Calculated properties

Within rev-vdW-DF2, HfTaIn4 (space group P4/mmm, no. 123) is found to have a lowest optical phonon at the zone centre (negative if imaginary) of 63.56 cm⁻¹. Ag2Al (space group Cmmm) was studied in vdW-DF2, where its lowest optical phonon at the zone centre (negative if imaginary) equals 41.77 cm⁻¹. Si5CGe4 (space group I-4m2, no. 119) (shear strain of +1.2% between the [110] and [001] directions) was studied in PBEsol, where its lowest optical phonon at the zone centre (negative if imaginary) equals 72.47 cm⁻¹. Within PBEsol, TiRhPtAl (space group I-4m2) (on the lattice of TiCoPtAl) is found to have a lowest optical phonon at the zone centre (negative if imaginary) of 120.9 cm⁻¹. ordered Ba0.25Sr0.75NiSi (space group I4mm, no. 107) ((100) biaxial strain, ε = +0.75%) was studied in r²SCAN, where its lowest optical phonon at the zone centre (negative if imaginary) equals 71.19 cm⁻¹. 1T-PtS2 (space group P-3m1, no. 164) (biaxially strained by +3% in the (10-10) plane, cell otherwise fixed) was studied in rVV10, where its lowest optical phonon at the zone centre (negative if imaginary) equals 260.3 cm⁻¹. Within PBEsol, ScZr2Si (space group I-4m2, no. 119) is found to have a lowest optical phonon at the zone centre (negative if imaginary) of 122.1 cm⁻¹. Li2O (space group P-3m1, no. 164) was studied in rev-vdW-DF2, where its lowest optical phonon at the zone centre (negative if imaginary) equals 387.5 cm⁻¹. BaIrNiCu (space group R3m, no. 160) was studied in HSE06, where its lowest optical phonon at the zone centre (negative if imaginary) equals 45.90 cm⁻¹. Within PBEsol, Ag4Zn2Si2Se3S5 (space group P1) (+4.5% uniaxial strain along [100]) is found to have a lowest optical phonon at the zone centre (negative if imaginary) of 33.46 cm⁻¹. Within HSEsol, RbCrF6 (space group R-3, no. 148) is found to have a lowest optical phonon at the zone centre (negative if imaginary) of -142.3 cm⁻¹. Within PBEsol, ordered AuIn0.5Ga0.5S2 (space group I-4, no. 82) is found to have a lowest optical phonon at the zone centre (negative if imaginary) of -25.47 cm⁻¹. Within HSE06, BaZrPt (space group P4/nmm, no. 129) is found to have a lowest optical phonon at the zone centre (negative if imaginary) of 47.60 cm⁻¹. ordered SrZnInAl1.5Ga0.5 (space group C2, no. 5) (at the lattice parameters of Sr2Zn2In2Cd3Ga) was studied in PET-OMat-S (machine-learned potential), where its lowest optical phonon at the zone centre (negative if imaginary) equals 50.26 cm⁻¹. TlSiO3 (space group P-31m, no. 162) was studied in PBEsol, where its lowest optical phonon at the zone centre (negative if imaginary) equals 22.29 cm⁻¹. WMoPtAl (space group F-43m, no. 216) was studied in BEEF-vdW, where its lowest optical phonon at the zone centre (negative if imaginary) equals 125.5 cm⁻¹. Within SevenNet-l3i5 (machine-learned potential), Na2RuBr6 (space group Fm-3m, no. 225) is found to have a lowest optical phonon at the zone centre (negative if imaginary) of -57.97 cm⁻¹. FeB-type MnB ((100) biaxial strain, ε = -1%) was studied in r²SCAN, where its lowest optical phonon at the zone centre (negative if imaginary) equals 256.1 cm⁻¹. Within SevenNet-0 (machine-learned potential), L12 FeCu3 (space group Pm-3m, no. 221) (remark: not the ground state) is found to have a lowest optical phonon at the zone centre (negative if imaginary) of 117.5 cm⁻¹. Within r²SCAN, ε-Cu3Sn (space group Pmmn, no. 59) (shear strain of +3% between the [010] and [100] directions) is found to have a lowest optical phonon at the zone centre (negative if imaginary) of 92.47 cm⁻¹. Ta4N3 (space group I4/mmm, no. 139) (ε_[001] = +0.8%, uniaxial) was studied in r²SCAN, where its lowest optical phonon at the zone centre (negative if imaginary) equals 64.49 cm⁻¹. Ti2WZn (space group Fm-3m, no. 225) was studied in PET-OMat-S (machine-learned potential), where its lowest optical phonon at the zone centre (negative if imaginary) equals 147.2 cm⁻¹. CsNaZn2P2 (space group P4mm) was studied in PBEsol, where its lowest optical phonon at the zone centre (negative if imaginary) equals 64.12 cm⁻¹. HfSn3S3Se5 (space group P3m1) was studied in rVV10, where its lowest optical phonon at the zone centre (negative if imaginary) equals 14.69 cm⁻¹. TiPtSe3Te (space group P3m1, no. 156) (at the lattice parameters of HfPtSe3Te) was studied in rVV10, where its lowest optical phonon at the zone centre (negative if imaginary) equals 20.24 cm⁻¹. Within PET-OMAD-S+D3(BJ) (machine-learned potential), ordered InAs0.8Sb0.2 (space group I-4m2, no. 119) (uniaxially strained by +2.4% along [001], zero transverse strain) is found to have a lowest optical phonon at the zone centre (negative if imaginary) of 36.59 cm⁻¹. ordered Sc0.5Al0.5N (space group P3m1, no. 156) ((0001) biaxial strain, ε = -1.6%) was studied in r²SCAN, where its lowest optical phonon at the zone centre (negative if imaginary) equals 96.65 cm⁻¹, its mean lattice thermal conductivity at 300 K equals 67.68 W/(m K), its lattice thermal conductivity across the c axis at 300 K equals 83.68 W/(m K), its lattice thermal conductivity along the c axis at 300 K equals 35.69 W/(m K) and its mean lattice thermal conductivity at 300 K with a single isotope of each element equals 67.72 W/(m K). Ta4WRu3 (space group P4/mmm, no. 123) was studied in MACE-MPA-0 (machine-learned potential), where its lowest optical phonon at the zone centre (negative if imaginary) equals 51.44 cm⁻¹. Zr3ScAg4 (space group I4mm) was studied in MACE-MPA-0 (machine-learned potential), where its lowest optical phonon at the zone centre (negative if imaginary) equals 59.71 cm⁻¹. Within r2SCAN+D3(BJ), SrBiAsO6 (space group P312, no. 149) is found to have a lowest optical phonon at the zone centre (negative if imaginary) of 108.4 cm⁻¹, a mean electronic relative permittivity of 3.820, a long-wavelength refractive index (mean over directions) of 1.954 and a birefringence (extraordinary less ordinary index) of -0.315. Within PBEsol, wurtzite BeS ((11-20) biaxial strain, ε = -0.75%) is found to have a lowest optical phonon at the zone centre (negative if imaginary) of 155.2 cm⁻¹. SrPdAg4 (space group P-6m2) (-3% biaxial strain in the (10-10) plane) was studied in r²SCAN, where its lowest optical phonon at the zone centre (negative if imaginary) equals 53.00 cm⁻¹.